Simulation summary

trigonal RuAl2 in #164 by GGA-PBEsol -> N(E) within ~0.2 eV of EF 0.600 states/eV per atom
orthorhombic TaMoS4 in #59, two-dimensional crystal, layer count 1 by r²SCAN+rVV10 -> N(E) within ~0.2 eV of EF 0.372 states/eV per atom
monoclinic InSn in #12, (010) surface, t_film = 10.2 Å by WC -> N(E) within ~0.2 eV of EF 0.508 states/eV per atom
tetragonal Co2ZrSi2 in #139 by revPBE -> N(E) within ~0.2 eV of EF 0.501 states/eV per atom
trigonal RuCu2Al6 in #164, (10-10) surface, t_film = 10.6 Å by r²SCAN -> N(E) within ~0.2 eV of EF 0.450 states/eV per atom
full-Heusler LiIrGa2, (110) surface, t_film = 8.5 Å by optB86b-vdW -> N(E) within ~0.2 eV of EF 0.403 states/eV per atom
Sc3Al, (111)-oriented slab, ~10 Å thick, outermost Sc replaced by Zr by LDA -> N(E) within ~0.2 eV of EF 1.368 states/eV per atom
trigonal Ge2SbAuTe5 in #156 by GGA-PBEsol -> N(E) within ~0.2 eV of EF 0.553 states/eV per atom
hexagonal Sn2CGe in #186, (10-10) surface, t_film = 13.5 Å by GGA-PBE (remark: doubtful) -> N(E) within ~0.2 eV of EF 0.477 states/eV per atom
orthorhombic Zr2Ti2VN5 in #44, (010) surface, t_film = 6.5 Å by LDA -> N(E) within ~0.2 eV of EF 0.520 states/eV per atom, maximum site-projected spin moment 0.000 μB
monoclinic NbSnS4 in #10, two-dimensional crystal, layer count 2 by r²SCAN+D3(BJ)-ATM -> N(E) within ~0.2 eV of EF 0.433 states/eV per atom
orthorhombic LaTh3Zn2 in #42 by r²SCAN -> N(E) within ~0.2 eV of EF 1.076 states/eV per atom